Relaxed structures from a DFT study of the ligand transfer F* + AlH(CH3)2 → H* + AlF(CH3)2, which hands H to a top La atom (originally bonded to 9 F) on LaF3(0001)

They can include metastable forms and reference structures, such as a clean host or a free molecule. Learned potentials proposed many of the starting structures, and made any amorphous part.

A slab (AlC2F81H7La27), relaxed in r2SCAN+rVV10 with the first 24 atoms held:
118
Lattice="12.3864 0 0 6.1932 10.727 0 0 0 27.5" pbc="T T F"
F 9.851 0.834 6.003
F 6.738 0.966 6.004
F 1.99 1.778 6.003
F 3.66 4.408 6.004
F 12.938 4.535 6
F 8.18 5.353 6.004
F 9.845 7.982 6
F 6.738 8.114 6.003
F 14.376 8.937 6
F 10.323 3.577 6.57
F 16.513 7.152 6.57
F 10.322 10.725 6.57
F 0 0 7.025
F 6.193 3.575 7.03
F 12.386 7.151 7.018
La 8.314 2.275 7.205
La 4.007 2.389 7.205
La 12.455 2.486 7.204
La 14.505 5.848 7.205
La 10.198 5.968 7.205
La 6.259 6.062 7.205
La 8.312 9.424 7.204
La 16.392 9.543 7.204
La 12.455 9.638 7.205
F 8.26 -0.001 8.014
F 14.449 3.575 8.011
F 8.257 7.152 8.012
F 2.274 0.901 8.415
F 5.834 1.155 8.413
F 10.471 1.515 8.411
F 8.467 4.479 8.41
F 12.028 4.729 8.402
F 4.276 5.095 8.428
F 14.662 8.056 8.408
F 5.834 8.308 8.409
F 10.466 8.674 8.412
F 8.116 2.137 9.607
F 12.668 2.376 9.611
F 3.98 2.632 9.61
F 14.292 5.721 9.6
F 6.483 5.971 9.608
F 10.196 6.212 9.6
F 8.104 9.299 9.608
F 12.667 9.525 9.604
F 16.389 9.78 9.616
F 4.129 0.008 10.382
F 10.317 3.577 10.356
F 4.129 7.138 10.378
La 6.185 1.156 10.844
La 10.283 1.227 10.84
La 12.371 4.725 10.818
La 8.301 4.796 10.829
La 6.184 8.297 10.831
La 10.286 8.377 10.84
La 14.495 8.364 10.824
F 12.383 0.002 10.923
La 2.112 1.22 10.851
F 6.201 3.585 10.854
La 4.094 4.779 10.869
F 12.387 7.155 10.905
F 14.437 3.587 11.295
F 8.258 7.163 11.272
F 14.456 10.722 11.277
F 10.421 5.692 12.045
F 14.634 6.188 12.044
F 4.256 2.161 12.073
F 12.087 2.444 12.071
F 8.431 2.637 12.069
F 5.909 5.989 12.077
F 16.616 9.223 12.081
F 12.097 9.579 12.061
F 8.451 9.772 12.07
F 6.579 1.165 13.234
F 12.665 4.832 13.25
F 8.112 5.129 13.248
F 10.137 0.877 13.252
F 1.88 1.496 13.262
F 3.929 4.504 13.325
F 10.174 8.059 13.271
F 6.557 8.324 13.263
F 14.261 8.563 13.271
F 4.129 0.039 13.687
F 10.311 3.553 13.672
F 4.152 7.12 13.73
La 14.487 6.029 14.413
La 8.366 2.366 14.478
La 12.309 2.473 14.479
La 10.284 5.829 14.452
La 6.207 6.088 14.475
La 16.474 9.407 14.478
La 8.386 9.576 14.474
La 12.302 9.648 14.465
La 4.07 2.297 14.552
F 6.198 3.624 14.623
F 12.356 7.169 14.743
F 18.566 10.719 14.674
F 14.411 3.64 15.042
F 8.294 7.171 15.082
F 14.47 10.689 15.061
F 5.752 0.969 15.633
F 8.736 4.406 15.639
F 2.477 0.862 15.676
F 10.38 1.757 15.67
F 11.83 4.514 15.671
F 14.944 7.973 15.689
F 5.678 8.11 15.684
F 10.378 9.008 15.688
F 4.122 5.415 15.765
H 4.323 3.09 16.87
H 6.991 4.907 17.12
Al 4.374 4.644 17.396
H 6.233 6.403 17.706
C 6.194 5.308 17.759
H 14.256 4.895 17.913
C 15.186 5.186 18.418
H 15.151 6.271 18.56
H 6.516 5.056 18.775
H 2.753 4.736 19.413

A slab (AlC2F81H7La27), relaxed in r2SCAN+rVV10 with the first 24 atoms held:
118
Lattice="12.3864 0 0 6.1932 10.727 0 0 0 27.5" pbc="T T F"
F 9.851 0.834 6.003
F 6.738 0.966 6.004
F 1.99 1.778 6.003
F 3.66 4.408 6.004
F 12.938 4.535 6
F 8.18 5.353 6.004
F 9.845 7.982 6
F 6.738 8.114 6.003
F 14.376 8.937 6
F 10.323 3.577 6.57
F 16.513 7.152 6.57
F 10.322 10.725 6.57
F 0 0 7.025
F 6.193 3.575 7.03
F 12.386 7.151 7.018
La 8.314 2.275 7.205
La 4.007 2.389 7.205
La 12.455 2.486 7.204
La 14.505 5.848 7.205
La 10.198 5.968 7.205
La 6.259 6.062 7.205
La 8.312 9.424 7.204
La 16.392 9.543 7.204
La 12.455 9.638 7.205
F 8.259 -0.001 8.012
F 14.449 3.576 8.011
F 8.258 7.153 8.014
F 2.273 0.898 8.411
F 5.839 1.158 8.43
F 10.469 1.519 8.415
F 8.47 4.474 8.413
F 12.025 4.725 8.412
F 4.273 5.096 8.412
F 14.666 8.052 8.402
F 5.838 8.31 8.411
F 10.465 8.668 8.404
F 8.119 2.132 9.617
F 12.668 2.37 9.611
F 3.972 2.633 9.605
F 14.291 5.725 9.6
F 6.48 5.963 9.606
F 10.191 6.207 9.604
F 8.109 9.3 9.616
F 12.671 9.51 9.599
F 16.383 9.783 9.609
F 4.14 0.007 10.365
F 10.31 3.568 10.387
F 4.13 7.145 10.36
La 2.115 1.21 10.838
La 10.277 1.214 10.847
La 12.372 4.718 10.84
La 4.083 4.788 10.832
La 8.291 4.781 10.842
La 6.182 8.292 10.838
La 14.495 8.35 10.817
La 10.282 8.373 10.82
La 6.196 1.157 10.871
F 6.184 3.578 10.851
F 12.382 7.151 10.914
F 6.197 10.723 10.923
F 14.439 3.573 11.278
F 8.26 7.159 11.278
F 14.447 10.711 11.292
F 14.632 6.177 12.046
F 12.093 9.591 12.042
F 4.251 2.116 12.068
F 12.079 2.432 12.072
F 8.377 2.6 12.091
F 10.423 5.682 12.057
F 5.892 5.983 12.067
F 16.613 9.255 12.066
F 8.487 9.778 12.083
F 3.903 4.459 13.249
F 8.087 5.111 13.231
F 14.257 8.563 13.246
F 10.138 0.885 13.266
F 6.526 1.142 13.347
F 1.889 1.51 13.267
F 12.694 4.786 13.271
F 10.236 8.067 13.262
F 6.551 8.348 13.251
F 4.148 0.039 13.749
F 10.28 3.55 13.682
F 4.152 7.153 13.661
La 12.306 9.532 14.411
La 4.012 2.341 14.512
La 8.366 2.368 14.529
La 12.285 2.473 14.475
La 10.27 5.835 14.455
La 14.586 5.987 14.451
La 6.148 6.056 14.475
La 16.48 9.416 14.473
La 8.388 9.567 14.48
F 6.183 3.546 14.623
F 12.392 7.115 14.743
F 6.195 10.721 14.679
F 14.397 3.604 15.072
F 8.278 7.181 15.052
F 14.427 10.668 15.059
F 8.676 4.491 15.623
F 4.2 5.364 15.63
F 2.51 0.847 15.689
F 10.383 1.727 15.682
F 11.768 4.48 15.687
F 14.949 7.989 15.667
F 5.67 8.104 15.669
F 10.397 8.931 15.682
F 5.671 0.807 15.827
H 4.522 2.723 16.913
H 7.684 3.215 17.199
H 8.19 1.515 17.376
Al 5.594 1.597 17.467
C 7.441 2.261 17.678
H 10.125 10.594 18.356
C 4.872 0.291 18.721
H 7.653 2.432 18.739
H 11.754 10.183 18.886
H 4.668 0.725 19.705

A slab (AlC2F81H7La27), relaxed in r2SCAN+rVV10 with the first 24 atoms held:
118
Lattice="12.3864 0 0 6.1932 10.727 0 0 0 27.5" pbc="T T F"
F 9.851 0.834 6.003
F 6.738 0.966 6.004
F 1.99 1.778 6.003
F 3.66 4.408 6.004
F 12.938 4.535 6
F 8.18 5.353 6.004
F 9.845 7.982 6
F 6.738 8.114 6.003
F 14.376 8.937 6
F 10.323 3.577 6.57
F 16.513 7.152 6.57
F 10.322 10.725 6.57
F 0 0 7.025
F 6.193 3.575 7.03
F 12.386 7.151 7.018
La 8.314 2.275 7.205
La 4.007 2.389 7.205
La 12.455 2.486 7.204
La 14.505 5.848 7.205
La 10.198 5.968 7.205
La 6.259 6.062 7.205
La 8.312 9.424 7.204
La 16.392 9.543 7.204
La 12.455 9.638 7.205
F 8.259 -0.001 8.012
F 14.449 3.575 8.008
F 8.258 7.152 8.009
F 2.272 0.899 8.415
F 5.833 1.158 8.414
F 10.473 1.514 8.411
F 8.466 4.477 8.411
F 12.027 4.731 8.402
F 4.279 5.094 8.428
F 14.661 8.054 8.408
F 5.834 8.311 8.409
F 10.468 8.674 8.412
F 8.122 2.131 9.607
F 12.67 2.382 9.611
F 3.972 2.63 9.61
F 14.297 5.716 9.6
F 6.486 5.979 9.608
F 10.189 6.211 9.6
F 8.109 9.294 9.609
F 12.668 9.531 9.604
F 16.383 9.777 9.616
F 4.129 0.009 10.388
F 10.316 3.577 10.361
F 4.129 7.137 10.383
La 6.188 1.157 10.843
La 10.282 1.226 10.839
F 6.2 3.585 10.83
La 12.372 4.724 10.819
La 8.3 4.798 10.829
La 6.186 8.296 10.83
La 10.285 8.377 10.84
La 14.494 8.365 10.824
F 12.383 0.002 10.904
La 2.11 1.221 10.85
La 4.093 4.776 10.87
F 12.387 7.154 10.888
F 14.437 3.586 11.298
F 8.259 7.163 11.274
F 14.455 10.721 11.278
F 10.429 5.695 12.046
F 14.626 6.191 12.045
F 4.266 2.169 12.074
F 12.088 2.433 12.071
F 8.42 2.642 12.071
F 5.91 5.977 12.078
F 16.624 9.227 12.083
F 12.098 9.569 12.062
F 8.442 9.777 12.071
F 6.585 1.154 13.234
F 8.118 5.139 13.249
F 10.122 0.877 13.25
F 1.89 1.51 13.262
F 3.918 4.506 13.329
F 12.671 4.817 13.25
F 10.161 8.059 13.271
F 6.564 8.312 13.263
F 14.268 8.573 13.27
F 4.128 0.038 13.686
F 10.311 3.552 13.671
F 4.152 7.12 13.729
La 14.489 6.025 14.414
La 8.366 2.362 14.48
La 12.312 2.475 14.48
La 10.281 5.829 14.453
La 6.209 6.089 14.476
La 16.471 9.408 14.479
La 8.386 9.571 14.475
La 12.305 9.649 14.466
La 4.067 2.296 14.552
F 6.198 3.623 14.61
F 12.356 7.168 14.727
F 18.567 10.719 14.654
F 14.412 3.641 15.056
F 8.295 7.169 15.094
F 14.47 10.688 15.073
F 5.753 0.971 15.632
F 8.736 4.4 15.638
F 2.473 0.858 15.675
F 10.385 1.753 15.668
F 11.829 4.518 15.671
F 14.94 7.969 15.688
F 5.679 8.116 15.682
F 10.382 9.006 15.687
F 4.125 5.42 15.769
H 4.336 3.091 16.866
H 7.004 4.923 17.099
Al 4.387 4.643 17.395
H 6.243 6.405 17.718
C 6.209 5.308 17.751
H 14.275 4.888 17.937
C 15.208 5.178 18.435
H 15.173 6.262 18.586
H 6.539 5.037 18.759
H 2.786 4.72 19.427

A slab (AlC2F81H7La27), relaxed in r2SCAN+rVV10 with the first 24 atoms held:
118
Lattice="12.3864 0 0 6.1932 10.727 0 0 0 27.5" pbc="T T F"
F 9.851 0.834 6.003
F 6.738 0.966 6.004
F 1.99 1.778 6.003
F 3.66 4.408 6.004
F 12.938 4.535 6
F 8.18 5.353 6.004
F 9.845 7.982 6
F 6.738 8.114 6.003
F 14.376 8.937 6
F 10.323 3.577 6.57
F 16.513 7.152 6.57
F 10.322 10.725 6.57
F 0 0 7.025
F 6.193 3.575 7.03
F 12.386 7.151 7.018
La 8.314 2.275 7.205
La 4.007 2.389 7.205
La 12.455 2.486 7.204
La 14.505 5.848 7.205
La 10.198 5.968 7.205
La 6.259 6.062 7.205
La 8.312 9.424 7.204
La 16.392 9.543 7.204
La 12.455 9.638 7.205
F 8.259 -0.001 8.014
F 14.449 3.575 8.011
F 8.258 7.152 8.012
F 2.274 0.901 8.415
F 5.834 1.154 8.414
F 10.471 1.515 8.411
F 8.468 4.479 8.411
F 12.028 4.728 8.401
F 4.276 5.095 8.429
F 14.663 8.056 8.407
F 5.833 8.308 8.41
F 10.466 8.675 8.412
F 8.116 2.136 9.607
F 12.668 2.376 9.611
F 3.981 2.634 9.61
F 14.289 5.724 9.601
F 6.484 5.97 9.608
F 10.2 6.213 9.6
F 8.104 9.298 9.608
F 12.666 9.522 9.605
F 16.388 9.78 9.617
F 4.129 0.01 10.381
F 10.316 3.577 10.355
F 4.13 7.137 10.376
La 6.185 1.156 10.844
La 10.283 1.227 10.839
La 12.369 4.724 10.817
La 8.301 4.796 10.829
La 6.185 8.297 10.83
La 10.287 8.379 10.84
La 14.496 8.363 10.823
F 12.383 0.002 10.922
La 2.111 1.221 10.85
F 6.202 3.585 10.855
La 4.095 4.778 10.87
F 12.388 7.154 10.915
F 14.437 3.588 11.295
F 8.26 7.162 11.271
F 14.455 10.721 11.277
F 10.419 5.688 12.046
F 14.641 6.187 12.045
F 4.256 2.165 12.074
F 12.088 2.443 12.07
F 8.431 2.637 12.068
F 5.908 5.99 12.078
F 16.617 9.221 12.082
F 12.095 9.583 12.062
F 8.452 9.773 12.068
F 10.134 0.876 13.249
F 6.576 1.168 13.237
F 12.666 4.831 13.248
F 1.882 1.499 13.26
F 3.936 4.508 13.334
F 8.109 5.125 13.251
F 10.173 8.058 13.27
F 6.561 8.322 13.263
F 14.259 8.564 13.268
F 4.127 0.038 13.687
F 10.314 3.551 13.671
F 4.151 7.122 13.734
La 10.284 5.827 14.45
La 14.486 6.03 14.413
La 8.368 2.366 14.478
La 12.312 2.473 14.479
La 6.203 6.087 14.477
La 16.473 9.41 14.479
La 8.384 9.574 14.472
La 12.302 9.648 14.465
La 4.071 2.295 14.554
F 6.199 3.623 14.628
F 12.355 7.169 14.742
F 18.566 10.719 14.67
F 14.412 3.641 15.046
F 8.293 7.166 15.084
F 14.468 10.691 15.063
F 5.748 0.964 15.636
F 8.748 4.398 15.642
F 2.473 0.861 15.674
F 10.383 1.752 15.668
F 11.832 4.515 15.669
F 14.939 7.977 15.687
F 5.677 8.114 15.683
F 10.376 9.007 15.687
F 4.111 5.426 15.778
H 4.336 3.095 16.867
H 7.021 4.91 17.089
Al 4.399 4.648 17.397
C 6.226 5.315 17.727
H 6.265 6.411 17.669
H 14.3 4.887 18.006
C 15.247 5.181 18.475
H 15.214 6.266 18.621
H 6.551 5.07 18.744
H 2.857 4.729 19.471

A slab (AlC2F81H7La27), relaxed in r2SCAN+rVV10 with the first 24 atoms held:
118
Lattice="12.3864 0 0 6.1932 10.727 0 0 0 27.5" pbc="T T F"
F 9.851 0.834 6.003
F 6.738 0.966 6.004
F 1.99 1.778 6.003
F 3.66 4.408 6.004
F 12.938 4.535 6
F 8.18 5.353 6.004
F 9.845 7.982 6
F 6.738 8.114 6.003
F 14.376 8.937 6
F 10.323 3.577 6.57
F 16.513 7.152 6.57
F 10.322 10.725 6.57
F 0 0 7.025
F 6.193 3.575 7.03
F 12.386 7.151 7.018
La 8.314 2.275 7.205
La 4.007 2.389 7.205
La 12.455 2.486 7.204
La 14.505 5.848 7.205
La 10.198 5.968 7.205
La 6.259 6.062 7.205
La 8.312 9.424 7.204
La 16.392 9.543 7.204
La 12.455 9.638 7.205
F 8.259 -0.001 8.013
F 14.449 3.576 8.012
F 8.257 7.153 8.015
F 2.274 0.899 8.41
F 5.839 1.156 8.43
F 10.467 1.52 8.415
F 8.471 4.475 8.413
F 12.025 4.724 8.412
F 4.272 5.097 8.411
F 14.667 8.053 8.401
F 5.839 8.309 8.411
F 10.463 8.669 8.404
F 8.116 2.136 9.617
F 12.667 2.367 9.611
F 3.975 2.634 9.605
F 14.289 5.727 9.6
F 6.479 5.959 9.605
F 10.194 6.208 9.603
F 8.107 9.303 9.616
F 12.67 9.507 9.599
F 16.386 9.783 9.609
F 4.14 0.006 10.364
F 10.311 3.568 10.385
F 4.13 7.145 10.358
La 2.116 1.209 10.838
La 10.277 1.215 10.847
La 12.372 4.719 10.84
La 4.083 4.788 10.832
La 8.292 4.781 10.842
La 6.181 8.292 10.837
La 14.495 8.349 10.818
La 10.282 8.374 10.82
La 6.194 1.157 10.871
F 6.184 3.578 10.862
F 12.382 7.151 10.922
F 6.196 10.724 10.932
F 14.439 3.573 11.278
F 8.259 7.159 11.277
F 14.447 10.711 11.291
F 14.634 6.175 12.046
F 12.093 9.595 12.042
F 4.247 2.113 12.067
F 12.079 2.436 12.072
F 8.382 2.597 12.091
F 10.42 5.681 12.056
F 5.891 5.987 12.067
F 16.609 9.253 12.065
F 8.49 9.776 12.083
F 3.906 4.458 13.249
F 8.085 5.107 13.231
F 14.255 8.56 13.246
F 10.146 0.885 13.267
F 6.522 1.148 13.347
F 1.886 1.504 13.268
F 12.69 4.792 13.271
F 10.242 8.066 13.261
F 6.547 8.353 13.252
F 4.149 0.038 13.75
F 10.28 3.551 13.682
F 4.151 7.153 13.661
La 12.306 9.531 14.412
La 4.013 2.339 14.511
La 8.365 2.37 14.529
La 12.284 2.472 14.475
La 10.272 5.835 14.455
La 14.586 5.987 14.452
La 6.147 6.055 14.475
La 16.482 9.414 14.473
La 8.387 9.567 14.48
F 6.182 3.546 14.63
F 12.392 7.115 14.75
F 6.195 10.721 14.689
F 8.278 7.181 15.047
F 14.396 3.603 15.066
F 14.428 10.668 15.054
F 8.677 4.492 15.623
F 4.198 5.365 15.631
F 2.513 0.846 15.69
F 10.379 1.73 15.683
F 11.769 4.478 15.687
F 14.95 7.99 15.667
F 5.67 8.101 15.67
F 10.395 8.929 15.681
F 5.673 0.804 15.829
H 4.52 2.721 16.911
H 7.675 3.215 17.2
H 8.186 1.517 17.379
Al 5.59 1.595 17.469
C 7.436 2.262 17.682
H 10.123 10.585 18.339
C 4.86 0.29 18.719
H 7.65 2.435 18.742
H 11.745 10.188 18.9
H 4.636 0.727 19.697

A slab (F80HLa27), relaxed in r2SCAN+rVV10 with the first 24 atoms held:
108
Lattice="12.3864 0 0 6.1932 10.727 0 0 0 27.5" pbc="T T F"
F 9.851 0.834 6.003
F 6.738 0.966 6.004
F 1.99 1.778 6.003
F 3.66 4.408 6.004
F 12.938 4.535 6
F 8.18 5.353 6.004
F 9.845 7.982 6
F 6.738 8.114 6.003
F 14.376 8.937 6
F 10.323 3.577 6.57
F 16.513 7.152 6.57
F 10.322 10.725 6.57
F 0 0 7.025
F 6.193 3.575 7.03
F 12.386 7.151 7.018
La 8.314 2.275 7.205
La 4.007 2.389 7.205
La 12.455 2.486 7.204
La 14.505 5.848 7.205
La 10.198 5.968 7.205
La 6.259 6.062 7.205
La 8.312 9.424 7.204
La 16.392 9.543 7.204
La 12.455 9.638 7.205
F 8.26 0.002 8.009
F 2.064 3.573 8.009
F 8.255 7.152 8.01
F 2.273 0.897 8.412
F 5.838 1.16 8.414
F 10.471 1.521 8.414
F 8.465 4.474 8.413
F 12.029 4.734 8.415
F 4.279 5.094 8.411
F 14.658 8.051 8.411
F 5.834 8.309 8.414
F 10.472 8.667 8.413
F 8.122 2.135 9.611
F 12.668 2.376 9.609
F 3.981 2.629 9.606
F 14.314 5.704 9.604
F 6.477 5.963 9.607
F 10.169 6.204 9.606
F 8.11 9.294 9.612
F 12.678 9.544 9.604
F 16.378 9.785 9.609
F 10.32 3.578 10.389
F 16.512 7.15 10.379
F 10.327 10.725 10.376
La 6.195 1.145 10.838
La 2.109 1.207 10.837
La 10.285 1.221 10.84
La 12.386 4.722 10.843
La 4.087 4.791 10.832
La 8.296 4.789 10.838
F 12.387 7.151 10.848
La 6.185 8.294 10.839
La 10.283 8.365 10.84
La 14.491 8.365 10.838
F 6.191 3.575 10.858
F 6.194 10.724 10.9
F 2.061 3.57 11.28
F 8.256 7.156 11.281
F 14.455 10.726 11.288
F 4.251 2.114 12.065
F 12.094 2.422 12.07
F 8.41 2.619 12.076
F 10.451 5.708 12.065
F 5.903 5.984 12.068
F 14.605 6.193 12.06
F 16.629 9.26 12.069
F 12.099 9.557 12.061
F 8.456 9.776 12.078
F 3.911 4.469 13.243
F 8.106 5.116 13.249
F 10.148 0.892 13.266
F 6.547 1.15 13.267
F 1.896 1.489 13.267
F 12.722 4.758 13.274
F 10.156 8.058 13.276
F 6.547 8.341 13.267
F 14.289 8.626 13.265
F 4.153 0.024 13.705
F 10.302 3.57 13.674
F 4.14 7.142 13.67
La 4.066 2.294 14.464
La 8.361 2.373 14.483
La 12.297 2.48 14.474
La 10.266 5.84 14.471
La 14.578 5.972 14.464
La 6.141 6.061 14.473
La 16.477 9.412 14.472
La 8.393 9.563 14.481
La 12.318 9.624 14.464
F 6.185 3.576 14.612
F 12.387 7.139 14.701
F 6.198 10.725 14.703
F 14.432 3.58 15.09
F 8.27 7.168 15.095
F 14.458 10.701 15.079
F 2.556 0.851 15.685
H 5.697 0.988 15.651
F 10.375 1.777 15.682
F 8.686 4.42 15.658
F 11.805 4.509 15.687
F 4.209 5.322 15.654
F 14.951 7.974 15.679
F 5.65 8.095 15.682
F 10.399 8.958 15.689

A slab (AlC2F81H7La27), relaxed in r2SCAN+rVV10 with the first 24 atoms held:
118
Lattice="12.3864 0 0 6.1932 10.727 0 0 0 27.5" pbc="T T F"
F 9.851 0.834 6.003
F 6.738 0.966 6.004
F 1.99 1.778 6.003
F 3.66 4.408 6.004
F 12.938 4.535 6
F 8.18 5.353 6.004
F 9.845 7.982 6
F 6.738 8.114 6.003
F 14.376 8.937 6
F 10.323 3.577 6.57
F 16.513 7.152 6.57
F 10.322 10.725 6.57
F 0 0 7.025
F 6.193 3.575 7.03
F 12.386 7.151 7.018
La 8.314 2.275 7.205
La 4.007 2.389 7.205
La 12.455 2.486 7.204
La 14.505 5.848 7.205
La 10.198 5.968 7.205
La 6.259 6.062 7.205
La 8.312 9.424 7.204
La 16.392 9.543 7.204
La 12.455 9.638 7.205
F 14.448 3.576 8.009
F 8.258 7.153 8.011
F 14.453 10.725 8.013
F 2.272 0.9 8.414
F 5.834 1.157 8.416
F 10.473 1.515 8.412
F 8.468 4.477 8.411
F 12.025 4.728 8.403
F 4.277 5.094 8.431
F 14.665 8.054 8.406
F 5.834 8.311 8.408
F 10.466 8.675 8.412
F 8.121 2.131 9.608
F 12.669 2.379 9.613
F 3.97 2.634 9.609
F 14.289 5.72 9.599
F 6.489 5.979 9.605
F 10.196 6.213 9.599
F 8.105 9.3 9.611
F 12.669 9.523 9.602
F 16.388 9.779 9.617
F 4.131 0.012 10.38
F 10.313 3.575 10.361
F 4.129 7.134 10.378
La 6.187 1.159 10.847
La 10.28 1.226 10.842
F 6.198 3.587 10.831
La 12.367 4.724 10.82
La 8.299 4.797 10.83
La 6.183 8.296 10.827
La 10.286 8.379 10.84
La 14.496 8.361 10.821
F 12.384 0.002 10.924
La 2.112 1.221 10.85
La 4.09 4.774 10.873
F 12.387 7.154 10.911
F 14.434 3.587 11.305
F 8.259 7.166 11.272
F 14.454 10.719 11.282
F 10.418 5.691 12.043
F 14.635 6.179 12.041
F 4.257 2.172 12.07
F 12.085 2.443 12.074
F 8.409 2.635 12.073
F 5.911 5.984 12.07
F 16.617 9.224 12.08
F 12.092 9.585 12.055
F 8.466 9.778 12.076
F 10.13 0.875 13.249
F 6.562 1.158 13.247
F 8.113 5.139 13.244
F 1.882 1.495 13.262
F 3.94 4.521 13.35
F 12.654 4.837 13.254
F 10.184 8.06 13.276
F 6.565 8.321 13.258
F 14.258 8.546 13.265
F 4.142 0.047 13.714
F 10.303 3.545 13.674
F 4.153 7.125 13.723
La 14.487 6.034 14.408
La 8.353 2.355 14.489
La 12.306 2.47 14.482
La 10.281 5.821 14.453
La 6.208 6.091 14.461
La 16.475 9.409 14.478
La 8.388 9.575 14.478
La 12.301 9.634 14.458
La 4.069 2.294 14.558
F 6.198 3.629 14.611
F 18.564 10.714 14.665
F 12.354 7.155 14.766
F 14.399 3.655 15.041
F 14.464 10.674 15.049
F 8.294 7.169 15.084
H 5.785 0.955 15.601
F 8.725 4.404 15.638
F 2.458 0.859 15.676
F 10.375 1.74 15.67
F 11.812 4.497 15.681
F 14.944 7.976 15.688
F 5.684 8.109 15.68
F 10.378 9.01 15.695
F 4.121 5.484 15.812
F 4.32 3.122 16.843
H 6.984 4.895 17.121
Al 4.384 4.754 17.44
H 6.317 6.423 17.727
C 6.225 5.331 17.783
H 14.275 4.886 17.974
C 15.193 5.199 18.485
H 15.115 6.275 18.662
H 6.559 5.061 18.789
H 2.785 4.716 19.466

A slab (AlC2F81H7La27), relaxed in r2SCAN+rVV10 with the first 24 atoms held:
118
Lattice="12.3864 0 0 6.1932 10.727 0 0 0 27.5" pbc="T T F"
F 9.851 0.834 6.003
F 6.738 0.966 6.004
F 1.99 1.778 6.003
F 3.66 4.408 6.004
F 12.938 4.535 6
F 8.18 5.353 6.004
F 9.845 7.982 6
F 6.738 8.114 6.003
F 14.376 8.937 6
F 10.323 3.577 6.57
F 16.513 7.152 6.57
F 10.322 10.725 6.57
F 0 0 7.025
F 6.193 3.575 7.03
F 12.386 7.151 7.018
La 8.314 2.275 7.205
La 4.007 2.389 7.205
La 12.455 2.486 7.204
La 14.505 5.848 7.205
La 10.198 5.968 7.205
La 6.259 6.062 7.205
La 8.312 9.424 7.204
La 16.392 9.543 7.204
La 12.455 9.638 7.205
F 8.256 0.001 8.021
F 2.067 3.577 8.02
F 8.256 7.149 8.019
F 2.276 0.908 8.427
F 5.841 1.141 8.405
F 10.462 1.526 8.41
F 8.488 4.479 8.414
F 12.032 4.721 8.413
F 4.263 5.108 8.4
F 14.662 8.06 8.405
F 5.839 8.297 8.408
F 10.462 8.671 8.407
F 8.092 2.163 9.603
F 12.665 2.36 9.614
F 4.035 2.65 9.597
F 14.282 5.74 9.606
F 6.469 5.912 9.597
F 10.217 6.216 9.609
F 8.097 9.298 9.609
F 12.658 9.498 9.616
F 16.399 9.791 9.604
F 4.119 0.007 10.337
F 4.133 7.155 10.338
F 10.333 3.568 10.379
La 6.181 1.145 10.82
La 10.296 1.218 10.844
La 12.384 4.719 10.848
La 4.105 4.807 10.812
La 8.307 4.774 10.844
La 6.189 8.294 10.83
La 10.284 8.384 10.839
La 14.501 8.351 10.835
La 2.096 1.201 10.873
F 6.196 10.715 10.94
F 6.193 3.572 10.975
F 12.387 7.158 10.987
F 2.081 3.577 11.28
F 8.264 7.146 11.268
F 14.442 10.721 11.272
F 4.197 2.072 12.037
F 5.918 6.043 12.037
F 12.149 2.42 12.084
F 8.46 2.584 12.057
F 10.402 5.66 12.066
F 14.669 6.158 12.055
F 16.609 9.243 12.059
F 12.049 9.656 12.079
F 8.486 9.765 12.075
F 10.172 0.875 13.231
F 4.087 4.49 13.23
F 14.236 8.586 13.241
F 6.439 1.293 13.271
F 12.702 4.817 13.266
F 8.061 4.99 13.263
F 10.196 8.038 13.273
F 6.55 8.352 13.252
F 1.924 1.452 13.365
F 10.354 3.548 13.675
F 16.505 7.165 13.651
F 4.099 0.013 13.812
La 4.185 2.328 14.403
La 6.098 6.054 14.445
La 8.377 2.402 14.463
La 12.327 2.473 14.519
La 10.311 5.819 14.471
La 14.567 6.004 14.464
La 16.479 9.437 14.469
La 8.357 9.461 14.532
La 12.291 9.61 14.475
F 0.029 0.008 14.683
F 6.221 3.604 14.786
F 12.396 7.142 14.76
F 2.111 3.595 14.999
F 8.266 7.089 15.017
F 14.424 10.714 14.982
F 10.334 1.699 15.632
F 5.634 8.075 15.634
H 5.695 0.965 15.659
F 8.816 4.387 15.68
F 11.88 4.517 15.688
F 4.17 5.363 15.654
F 14.942 8.022 15.663
F 10.406 8.899 15.702
F 2.712 1.013 15.9
F 7.804 9.724 16.898
H 11.973 1.411 17.208
H 13.097 2.781 17.377
Al 2.057 0.566 17.521
C 12.89 1.752 17.702
H 10.509 10.576 18.444
C 3.504 0.486 18.809
H 12.606 1.861 18.754
H 3.935 1.47 19.016
H 3.184 0.078 19.772
